Calculated properties

We ran optB86b-vdW on Ti6AgAu (space group P4/mmm) (P4/mmm order with 33% unlike pairs) and found that its density of states within about 0.4 eV of the Fermi energy is 1.598 states/eV per atom.
When tetragonal ordered In$_{0.5}$Ga$_{0.5}$N (space group P$\bar{4}$m2) is calculated with LDA, the cell volume per atom is 13 Å3/atom.
When Hg4Te2SeS (space group Cm) is calculated with PBEsol, the avg. 1NN shell distance (Hg site) is 3.620 Å.
We ran PET-MAD-S 1.6 (machine-learned potential) on rhombohedral ordered InAl$_{0.5}$Ga$_{0.5}$O$_{3}$ (space group R3) ((0001) biaxial strain, ε = -1%) and found that its cell volume per atom is 10 Å3/atom.